At the LDA on rescaled PBEsol geometries level, the A step, running along a close-packed direction and exposing a square microfacet, on Ti-terminated (111) terraces of titanium nitride [Fm-3m] (vicinal (112), terrace width = 6.9 Å, step height = 1 layer, unreconstructed, minimum-energy edge termination (PBEsol, midpoint μ), CN_min = 3 (N), N excess vs bulk + terraces = 1.3 atoms/period) (remark: such dipoles came out smaller than the few measured ones) shows a dipole moment per step-edge period μ$_{step}$ (positive for a work function decrease) of 0.414 D.